Calculated properties

Calculations on Ca on Hf's site next to a vacancy of O in monoclinic HfO2 (space group P21/c) (charge +1, spin 1/2, on the O site with 3 Hf at a mean 2.08 Å, about C1 symmetry, nucleus: Ca with 6 O at 2.20 to 2.32 Å, part of the defect, 2.26 Å from the atom with the most spin) with HSE06 (remark: this charge is never the stable one; the isotropic part lacks core polarization) yield a principal ⁴³Ca hyperfine value (smallest in size) of 0.98 MHz, a principal ⁴³Ca hyperfine value (middle in size) of 2.91 MHz and a principal ⁴³Ca hyperfine value (largest in size) of 3.01 MHz.
Calculations on the etch step (*O)2(*S)SiF + HF(g) + NH3(g) → (*O)(*S)SiF2 + *OH + NH3(g) (HF breaking the Si-O back bond, with NH3 as the proton's relay; S in place of one of the site's O neighbours) on silanol-terminated alpha-cristobalite SiO2 (101) surface, 4.9 OH nm⁻², all single silanols (1.63 nm² slab cell) with ωB97M-V//r2SCAN+rVV10 with a CCSD(T) cluster correction (remark: not checked against measurements; the product is barely a minimum) yield a reaction energy (from the separated reactants to the adsorbed products, before desorption) of -0.36 eV.